Calculated properties

| formula | case | method | remark | result |
|---|---|---|---|---|
| self-trapped holes (a peroxide at charge +2) in amorphous In-Ga-Zn oxide (In:Ga:Zn = 1:3:2) | on atoms within a few Å of an O site at the top of the valence band, originally bonded to Ga at 1.91 Å, Zn at 1.94 Å, In at 2.02 Å | DFT-HSE06 | a learned potential made the glass; not checked against measurements, and a related check on crystals missed; one site in one model | (2+/0) CTL below the CBM 2.31 eV; (2+/0) CTL above the VBM 0.46 eV |
| nitrogen incorporated in place of oxygen in a low-density amorphous InGaZnO4 network (mass density 5.24 g/cm³) | O site originally coordinated by two Ga at 1.80 and 1.87 Å and one Zn at 1.95 Å | HSE06 (relaxed in HSE06) | a learned potential made the glass; not checked against measurements, and a related check on crystals missed; the RPA puts such levels lower in energy; one site in one model | (+/-) CTL below the CBM 1.04 eV |
| oxygen vacancy in amorphous indium–zinc oxide (In:Zn atomic ratio 1:1) | N = 162 atoms, sample 3 | DD-PBE0 | a learned potential made the glass; not checked against measurements | depth of the thermodynamic transition level ε(+2/0) below the CBM, using the most stable site for each charge -0.24 eV |
| one F atom replacing one O atom in amorphous In-Ga-Zn oxide (In:Ga:Zn atomic ratio 4:2:3) | at an O site with original In–O bond lengths of 2.07, 2.10 and 2.17 Å | DFT-HSE06 | a learned potential made the glass; not checked against measurements; one site in one model; the ion has left its site, so it's more like an interstitial near a neutral vacancy | (+/-) CTL below the CBM -0.83 eV |
| an O vacancy in amorphous In-Ga-Zn oxide (In:Ga:Zn = 2:1:2) | 161-atom sample no. 3 | HSE06 (relaxed in HSE06) | a learned potential made the glass; not checked against measurements; the RPA puts such levels lower in energy | depth of the thermodynamic transition level ε(+2/0) below the CBM, using the most stable site for each charge -0.18 eV |
| peroxide defect formed by hole self-trapping (charge state +2) in amorphous In-Ga-Zn-O (In:Ga:Zn = 2:3:1) | localized within a few Å of an O site at the valence band maximum, originally coordinated by three Ga at 1.80, 1.90 and 2.01 Å | HSE06 (relaxed in HSE06) | a learned potential made the glass; not checked against measurements, and a related check on crystals missed; one site in one model | (2+/0) CTL below the CBM 2.04 eV; (2+/0) CTL above the VBM 0.52 eV |
| O interstitial in 5:1:3 (In:Ga:Zn) amorphous In-Ga-Zn oxide | peroxo site, q = 0 geometry: d(O–Zn) = 1.97 Å, d(O–In) = 2.35 Å, d(O′–In) = 2.11 and 2.16 Å | HISS | a learned potential made the glass; not checked against measurements, and a related check on crystals missed; one site in one model | (0/2-) CTL below the CBM 0.89 eV; (0/2-) CTL above the VBM 2.05 eV |
| substitutional fluorine impurity (F_O) in an amorphous oxide of Ga and Zn in the atomic ratio 1:5 | at an O site with original Zn–O bond lengths of 1.90, 1.95, 1.99 and 2.06 Å | HSE06 (relaxed in HSE06) | a learned potential made the glass; not checked against measurements; one site in one model; includes a lasting rearrangement of the glass | (+/-) CTL below the CBM -0.32 eV |